Calculated properties

| Compound | Symmetry | Theory | Remark | Sn5Se5S–Pb5Se5S mixing energy (C2/m endmembers as reference) [meV atom⁻¹] |
|---|---|---|---|---|
| Pb4SnSe5S | C2/m | DFT-r2SCAN | doubtful: the cell and its end members may not have kept one structure | -14.01 |
| Pb3Sn2Se5S | C2/m | DFT-HSE06 | doubtful: it includes the strain energy of another functional's geometry | -51.64 |